According to r²SCAN, the Ca-Pd-Ga compound Ca2Pd3Ga5 (space group No. 72) has a resistivity–mean free path product along the worst axis of 24.6 ×10⁻¹⁶ Ω m².
According to r²SCAN, the Ir-Cu-Au compound IrCuAu (space group No. 129) has a resistivity–mean free path product along the worst axis of 22.6 ×10⁻¹⁶ Ω m².